formula  system  theory  remark  areal density of contacts from the film's O to the electrode's Ru [per nm²]  shortest length of contacts from the film's O to the electrode's Ru [Å]  mean length of contacts from the film's O to the electrode's Ru [Å]  areal density of contacts from the film's Zr to the electrode's Ru [per nm²]  shortest length of contacts from the film's Zr to the electrode's Ru [Å]  mean length of contacts from the film's Zr to the electrode's Ru [Å]
MFM capacitor at V = 0 (film: Pca21 ZrO₂ (111), both electrodes: Ru (0001))  6 cation planes thick, hcp Ru strained to fit the film, abrupt single-domain model, polarization counted from cubic fluorite, with 1 O removed for each outermost cation at its top interface, polarized toward the top interface, at the interface that the polarization points away from  r²SCAN+rVV10  not checked against measurements  10.9  1.98  2.18  32.8  2.91  3.42